1. Σ11 (332)[1-10] symmetric tilt grain boundary in rock-salt TiN: DFT-PBEsol (remark: not checked against measurements) grain-boundary energy, γGB 2.376 J/m2
2. asymmetric 35° grain boundary (4 -7 7)/(-8 -3 3) in D022 Al3Ti: DFT-r2SCAN (remark: not checked against measurements) grain-boundary energy γGB 1.51 J/m2
3. Σ59 (553)[1-10] symmetric tilt grain boundary in CsCl-type RuAl: DFT-PBEsol (remark: not checked against measurements) grain-boundary energy, γGB 1.470 J/m2
4. (20-23)[1-210] symmetric tilt grain boundary in AlB2-type TiB2: RPBE (remark: not checked against measurements) grain-boundary energy, γGB 3.196 J/m2